DFT results

polar orthorhombic hafnium dioxide in No. 29, Ru at an interstitial site (Ru_i), at the lowest point of the migration energy curve; r2SCAN (remark: a rival form or path lies close; not checked against measurements); lowest principal value of the force dipole tensor at defect charge q = +2, Fermi level at the top of the valence band (positive when it dilates the crystal) 20.7 eV; P2 (principal elastic dipole components ordered P1 ≤ P2 ≤ P3, positive = expansive), q = +2, EF = E_VBM 24.3 eV; P1 in the +2 charge state for EF = Ev (elastic dipole principal values ordered P1 ≥ P2 ≥ P3, positive for dilatation of the crystal) 40.4 eV
a-InGaZnO4 with OH coverage of 6.9 nm⁻², Ti atom (in C6H18N3Ti; bonded to 3 N, and to 2 O of the surface) of the adsorbed product of the step O-H* + Ti(NMe2)4 → O-Ti(NMe2)3* + HNMe2, adsorbate coverage of 0.86 per nm²; PBEsol ΔSCF on r²SCAN+rVV10 geometries (remark: its lab check passed, but had no case like this; one small patch, and a learned potential made the glass; the surface is metastable, as it has a lower form; its calibration, in a metal, may not carry over; the product may have lower forms; less sure for a transition metal in a compound); BE(Ti 2p3/2) relative to E_vac of the surface prior to adsorption (single-line experimental calibration) 460.70 eV
Si(001)-(2×1):H surface with SB steps of the nonrebonded type, bare only at the reaction site, reaction Si2H6(g) → SiH3* + SiH3* (dissociative adsorption) at two neighbouring atoms of a step's edge (bare Si and bare Si), cell cross-section 4.73 nm² parallel to the surface; r²SCAN+rVV10; length of the shorter of the two new Si–Si bonds in the product 2.35 angstrom; length of the longer of the two new Si–Si bonds in the product 2.35 angstrom
adsorption system of PH3 on hydroxylated Y2O3(111) (bixbyite), 3.1 bridging OH nm^-2, molecularly adsorbed at 0.52 per nm²; HSE06-D3//r²SCAN+rVV10 (remark: not checked against measurements); E_slab+ads − E_slab − E_ads,free -0.57 eV